r2SCAN+D3(BJ) gives a sheet of Mo2SSe5W [Cm] (layer number N = 1) (remark: doubtful) a CBM depth below vacuum of 4.03 eV. HSE06 gives the (111) surface of Cu3Si (tricopper silicide) [Pm-3m] (10.4 Å thick film) a workfunction of 4.78 eV. vdW-DF2 predicts that a S substitutional on P (SP) in PPd5Zn [P4/mmm] (sublattice concentration 1/4) has a mean density of states in a window of roughly ±0.4 eV centred on EF of 0.394 states/eV per atom. HSE12+SOC predicts that the (110) surface of BaSiF6 (barium fluosilicate) [Fm-3m] (9.0 Å thick film) has a theoretical smallest valence-to-conduction band gap at the same k-point of 7.276 eV. PBEsol gives the neutral Ta vacancy (VTa) in N3Nb2Ta [Imm2] (pure-element reservoirs, 24-atom supercell) an E_f of 4.07 eV. GW (G0W0@r2SCAN) predicts that the (11-20) surface of NaSe (disodium diselenide) [P63/mmc] (7.0 Å thick film) has a theoretical smallest valence-to-conduction band gap at the same k-point of 3.083 eV. LDA predicts that Ir2P2Y [P4/nmm] has a mean density of states in a window of roughly ±0.2 eV centred on EF of 0.383 states/eV per atom. r2SCAN gives MgRh2Si [Cmcm] a lattice constant a of 2.989 Å, a cell length b of 10.96 Å and a length of lattice vector c of 6.962 Å. r2SCAN predicts that Cu2IrMg3(10-10) surface [P-3m1] (11.4 Å thick film) has an average nearest-neighbor distance ⟨dNN⟩ of 2.581 Å, a slab thickness between the outermost nuclei of 10.26 Å and a min. internuclear distance of 2.456 Å. vdW-DF2 gives FeRhTi4 [P4/mmm] a mean density of states in a window of roughly ±0.2 eV centred on EF of 0.818 states/eV per atom. PBEsol predicts that the (311) surface of auricupride (AuCu3) (5.6 Å thick film) has a surface energy σ of 1.73 J m-2. PBEsol gives an As substitutional on Te (AsTe) (site 2 of 2) in Ag2SSnTe3Zn [Cm] (sublattice concentration 1/12) a ΔE_sub of 0.64 eV. PBEsol predicts that a Si substitutional on O (SiO) (next to 4 Ca) in pyrochlore calcium pyrotantalate (sublattice concentration 1/28) has a net μ_spin per cell of 2.002 Bohr magnetons. r2SCAN predicts that the neutral Mg vacancy (VMg) (next to 4 Ga and 8 Mg) in GaIn2Mg5 [C2/m] (32 atoms/cell) has a mean density of states in a window of roughly ±0.4 eV centred on EF of 0.353 states/eV per atom. r2SCAN gives MgO2Zn [C222] a lattice constant a of 4.527 Å, a cell length b of 13.74 Å and a length of lattice vector c of 4.554 Å. v2-sregTM predicts that C3Nb2Y2 [C2/m] has a mean density of states in a window of roughly ±0.2 eV centred on EF of 0.484 states/eV per atom.